Task: estimate the PET-OMAD-S (machine-learned potential) result for SbNbTe4 (space group Imma).
Answer: modulus of rigidity (Hill average) 12.70 GPa, Young's modulus E in the Hill approximation 32.48 GPa, VRH Poisson's ratio 0.279, longitudinal sound velocity v$_{l}$ (polycrystalline) 2.517 km s⁻¹, transverse wave speed c$_{T}$ in a polycrystalline solid 1.394 km s⁻¹ and θ$_{D}$^el 147.7 K